the reactant complex of the gas-phase oxidative addition Mo(C6H6)(CO)2 + HI → MoH(C6H6)I(CO)2, singlet by ωB97X-D3(BJ) -> I-H distance (bond that the reaction breaks) 1.62 Å, I-H Mayer bond order (bond that the reaction breaks) 0.94, Mo-I distance (bond that the reaction forms) 2.74 Å, Mo-I Mayer bond order (bond that the reaction forms) 0.59, Mo-H distance (bond that the reaction forms) 3.55 Å, Mo-H Mayer bond order (bond that the reaction forms) 0.00